Simulation summary

Compound & Space group & System & Method & Remark & E$_{form}$ [eV] \\
\hline
LaYSbO$_{2}$ & I4mm, tetragonal & neutral La-on-Y antisite defect (LaY), 25-atom host supercell, chemical potentials taken from the elemental phases & DFT-PBEsol & - & 0.07 \\
GaAlAs2 & Pm & neutral Ga vacancy (site 1 of 3), 48-atom cell, from the pure elements & DFT (LDA) & doubtful: it includes the strain energy of another functional's geometry & 3.85 \\
Sn$_{3}$PtS$_{7}$Te & R3m, rhombohedral & neutral S-on-Sn antisite defect (SSn), 24-atom host supercell, chemical potentials taken from the elemental phases & DFT-PBEsol & - & 2.30 \\
ZrTi$_{2}$SnS$_{8}$ (zirconium titanium tin sulfide) & P3m1, trigonal & neutral Ti vacancy (VTi) (site 2 of 2), 36-atom host supercell, chemical potentials taken from the elemental phases & GAM & doubtful: it includes the strain energy of another functional's geometry & 2.73 \\
Ti$_{2}$VMo$_{5}$N$_{4}$ (titanium vanadium molybdenum nitride) & Pmm2, orthorhombic & neutral Mo vacancy ($\mathrm{Vac_{Mo}}$) (site 1 of 5), 24-atom host supercell, chemical potentials taken from the elemental phases & DFT-PBEsol & - & 2.73 \\
Zr2S3 & C2/m & neutral Zr vacancy (site 3 of 3), 30-atom cell, S-rich & DFT-r2SCAN & - & -1.96 \\
Ca$_{2}$Rh$_{3}$CuSb$_{4}$ (calcium rhodium copper antimonide) & P$\bar{4}$m2, tetragonal & neutral Sb vacancy (VSb) (site 1 of 3), 30-atom host supercell, chemical potentials taken from the elemental phases & MACE-MPA-0 (machine-learned potential) & - & 1.38 \\
Au-Cu-Sn-Bi compound AuCu$_{5}$Sn$_{3}$Bi$_{3}$ & P3m1, trigonal & neutral Sn-on-Cu antisite defect (SnCu) (site 5 of 5), 36-atom host supercell, chemical potentials taken from the elemental phases & vdW-DF-C09 & doubtful: it includes the strain energy of another functional's geometry & 0.58 \\